DFT results

## SrRu2SiAs (I4mm)
DFT (PBEsol) results
remark: doubtful: it relaxed to a cell whose proportions differ from the given one's by over 8%
volume per atom: 18.1 A^3/atom

## tetragonal MoNZr (P4/nmm, #129)
DFT (PBEsol) results
volume per atom: 13.2 A^3/atom

## tetragonal As2KTa (I-42d, #122)
r2SCAN meta-GGA results
volume per atom: 33.7 A^3/atom

## Mo4WRu (P4/mmm)
TPSS results
volume per atom: 15.4 A^3/atom